Simulation summary

Si$_3$Ge:Pb (P-4m2, [Pb] = 3.8×10²⁰ cm⁻³, 1.04% of Si sites), ordered alloy, periodic array of neutral dopants, site beside 2 Si and 2 Ge, at the undoped r2SCAN lattice, a competing form, moved to the site beside 4 Si, site symmetry -42m | DFT (r2SCAN) (remark: not checked against measurements) | ΔE vs. the preferred mm2-site-symmetry configuration: 0.12 eV | mean Pb nearest-neighbour bond length: 2.572 Å | off-site displacement of the lead atom: 0.00 Å